DFT results

Q: What does MACE-MPA-0 (machine-learned potential) give for orthorhombic Au2 Co3 Mn2 N1 Ni1 (Fmm2, no. 42) (-1.5% equibiaxial strain in (001))?
A: The strain energy is 4.105 meV per atom and the average of the two in-plane principal stresses (tension taken as positive) is -3.680 GPa.